Q: What does GGA-PBE give for monoclinic Cd1 Mg1 Se5 Sn3 (Cm, #8)?
A: The average of the 5 shortest interatomic distances from the Mg site is 2.815 angstrom.